DFT results

We ran DFT-r2SCAN on zinc-blende GaSb (F-43m) and found that its V/N is 28.8 Å3/atom. We ran DFT-PBEsol on orthorhombic NbPSe(100) (Immm, orthorhombic) (3.4 Å thick) and found that its surface formation energy is 1.04 J/m². When monoclinic magnesium cadmium zinc oxide MgCdZn₃O₅ (Cm, monoclinic) is calculated with DFT-PBEsol, the ρ is 5.437 g/cm3, the average nearest-neighbour interatomic distance is 1.991 angstrom, the cell length a is 10.92 angstrom, the lattice constant b is 3.287 angstrom, the cell length c is 8.080 angstrom and the conventional unit cell angle β is 119.6 °. When a neutral palladium interstitial (Pdᵢ) in hexagonal intermetallic BiPd (P6₃/mmc, hexagonal) (supercell size: 32 atoms) is calculated with DFT-r2SCAN, the maximum host-atom displacement Δr_max is 0.190 angstrom. When a neutral Ga vacancy (site 1 of 6) in Ga3As2Sb (Cm) (36-atom cell, from the pure elements) is calculated with SevenNet-l3i5 (machine-learned potential), the defect formation enthalpy ΔHf is 1.86 eV. We ran r2SCAN+rVV10 on orthorhombic tantalum chromium silicide Ta₂CrSi₆(001) (C222, orthorhombic) (19.4 Å thick) (remark: doubtful: it includes the strain energy of another functional's geometry) and found that its surface formation energy is 2.55 J/m². We ran WC on Au substituting for Mg (site 2 of 2) in Mg2Zn3O5 (Cm) (16.7% Au) and found that its cell spin magnetic moment is 0.978 Bohr magnetons and its max. atomic spin moment ms is 0.323 Bohr magnetons. When fcc copper(001) (8.9 Å thick) is calculated with DFT-PBEsol, the surface formation energy is 1.81 J/m². Experiment gives Cu (Fm-3m) a mean surface energy of 1.67 J/m² (near melting point). When substitutional gallium on the zinc site (Ga_{Zn}) (next to 4 S) in rhombohedral MgZn₃S₃Se (R3m, rhombohedral) (1 out of 12) is calculated with DFT-PBEsol, the ΔE_sub is 1.41 eV. When hexagonal tantalum vanadium nitride Ta₂VN₃(101̄1) (P6̄2m, hexagonal) (4.8 Å thick) is calculated with DFT-PBE, the ionization potential is 3.98 eV. When Cu substituting for Ni in FeNiB2 (I-4m2) (10% Cu) is calculated with DFT-PBEsol, the cell length a is 2.932 angstrom, the cell length c is 14.54 angstrom, the doped-site bond distance d_avg, averaged over the 7 nearest neighbours is 2.214 angstrom and the volume change per atom is 0.456 %. We ran PET-MAD-S 1.6 (machine-learned potential) on monoclinic In₃Ga₂AsSb₄ (Cm, monoclinic) and found that its V/N is 31.1 Å3/atom. When the (001) surface of rutile GeO2 (P42/mnm) (5.8 Å film) is calculated with HSE06@PBE, the ionization potential is 9.47 eV. We ran PET-MAD-S 1.6 (machine-learned potential) on a neutral selenium vacancy (V_{Se}) (site 2 of 5) in monoclinic mercury zinc selenide Hg₄ZnSe₅ (Cm, monoclinic) (30-atom host supercell, chemical potentials taken from the elemental phases) and found that its defect formation enthalpy ΔHf is 1.59 eV. We ran DFT-PBE on substitutional copper on the nickel site (Cu_{Ni}) (site 6 of 6) in orthorhombic intermetallic Ti₂TaNi₆Pt₃ (Pmm2, orthorhombic) (8.33% Cu doping) and found that its DOS within ~0.4 eV of EF is 0.688 states/eV per atom. When a neutral Sn vacancy in SnSi2Ge3 (P3m1) (24-atom cell, from the pure elements) is calculated with DFT-r2SCAN, the defect formation enthalpy ΔHf is 2.23 eV. When cubic iron indium carbide Fe₃InC (Pm3̄m, cubic) is calculated with SevenNet-l3i5 (machine-learned potential), the V/N is 11.5 Å3/atom. When trigonal Ge₃SSeTe(112̄0) (P3m1, trigonal) (5.9 Å thick) is calculated with DFT-PBEsol, the ionization potential is 4.81 eV. We ran DFT-PBEsol on wurtzite beryllium telluride and found that its computed electronic band gap is 2.10 eV. In experiments on BeTe (F-43m), the band gap is 2.8 eV. We ran DFT-r2SCAN on Al3In3SbAs4P (Cm) and found that its Voigt–Reuss–Hill shear modulus is 34.76 GPa, its Hill Young's modulus EH is 88.46 GPa, its highest Γ-point phonon frequency of the simulation cell is 403.0 cm-1, its energy of mixing ΔE_mix (reference states: In₆SbAs₄P and Al₆SbAs₄P, both in space group Cm) is 1.898 meV per atom, its isotropic Poisson ratio (VRH) is 0.272 and its Vickers hardness HV from an empirical formula is 5.249 GPa. When monoclinic K₄Na₄Si₃GeAs₈ (C2, monoclinic) is calculated with PET-OMAD-S (machine-learned potential), the Voigt–Reuss–Hill shear modulus is 8.95 GPa, the Hill Young's modulus EH is 23.81 GPa, the highest Γ-point phonon frequency of the simulation cell is 400.7 cm-1, the energy of mixing ΔE_mix (reference states: KNaGeAs₂ and KNaSiAs₂, both in space group Ima2) is 0.279 meV per atom, the isotropic Poisson ratio (VRH) is 0.331 and the polycrystalline longitudinal sound velocity is 3.381 km s⁻¹. When the (11-20) surface of CdHgSTe (P3m1) (4.4 Å film) is calculated with DFT-HSE06, the computed electronic band gap is 2.68 eV. We ran PET-OMAD-S (machine-learned potential) on cubic Al₄Sb₃As (P4̄3m, cubic) and found that its heat of formation is -0.18 eV per atom. We ran PET-OMat-S (machine-learned potential) on Ta2Nb4CN2 (C2) and found that its Voigt–Reuss–Hill shear modulus is 102.3 GPa, its Hill Young's modulus EH is 269.2 GPa, its highest Γ-point phonon frequency of the simulation cell is 651.6 cm-1, its energy of mixing ΔE_mix (reference states: Ta₆CN₂ and Nb₆CN₂, both in space group P3̄1m) is 0.771 meV per atom, its isotropic Poisson ratio (VRH) is 0.316 and its polycrystalline longitudinal sound velocity is 6.080 km s⁻¹.